First-principles data

## Al2C2MoW3 [No. 156]
PET-OMAD-S (machine-learned potential) results
lowest optical phonon frequency at Γ (imaginary shown as negative): 57.84 cm^-1

## CsF4MgTl [No. 107]
r2SCAN+D3(BJ) results
remark: without LO-TO splitting
highest-frequency Γ mode without LO–TO splitting: 482 cm^-1